{"compound": "MnCoAl2", "space_group": "P4/mmm", "method": "phonons alone in PBEsol, with the spins held in order, at 300 K", "phonon-limited mean free path of electrons at 300 K [nm]": 24.6, "phonon-limited resistivity at 300 K [μΩ cm]": 9.86}
{"compound": "C14 TiZn₂", "method": "phonons alone in PBEsol, with the spins held in order, at 300 K", "phonon-limited mean free path of electrons at 300 K [nm]": 5.4, "phonon-limited resistivity at 300 K [μΩ cm]": 44.82}
{"compound": "TlCr2Te4", "space_group": "R-3m", "method": "phonons alone in PBEsol, with the spins held in order, at 300 K", "phonon-limited mean free path of electrons at 300 K [nm]": 6.24, "phonon-limited resistivity at 300 K [μΩ cm]": 94.51}
{"compound": "D019 Fe₃Sn", "method": "phonons alone in PBEsol, with the spins held in order, at 300 K", "phonon-limited mean free path of electrons at 300 K [nm]": 7.7, "phonon-limited resistivity at 300 K [μΩ cm]": 21.07}